With HSE06@PBE, we obtain for a free-standing 2D crystal of monoclinic ordered In0.5Ga0.5Se (space group C2/m, monoclinic) (3-layer slab) an ionization energy of 5.7 eV.
Calculations on orthorhombic In3AsSb2(010) (space group Imm2, orthorhombic) (t_film = 20.7 Å) with PBE0+D3(BJ) yield an ionization energy of 5.2 eV.
Calculations on the (001) surface of HfSe2 (space group P21/c) (13.2 Å film) with r²SCAN yield an ionization energy of 5.6 eV.
Calculations on the (111) surface of diamond-cubic Ge (space group Fd-3m) (16.6 Å film, hydrogen-capped) with PBEsol yield an ionization energy of 4.4 eV.
With r²SCAN+rVV10, we obtain for a free-standing 2D crystal of monoclinic ZrSeS2 (space group Pm, monoclinic) (1 ML) (remark: doubtful) an ionization energy of 6.0 eV.
With PBEsol, we obtain for orthorhombic InGaAlSb3(100) (space group Imm2, orthorhombic) (t_film = 8.9 Å) an ionization energy of 4.6 eV.
Calculations on a (100) film of InGaAlAs3 (about 8 Å thick ({100} on the underlying tetragonal axes), with Sb for the outermost As) with r²SCAN+D3(BJ) yield an ionization energy of 4.5 eV.
Calculations on rhombohedral ordered Sc0.5In0.5N(11-20) (space group R-3m, rhombohedral) (t_film = 6.5 Å) with PBE yield an ionization energy of 4.3 eV.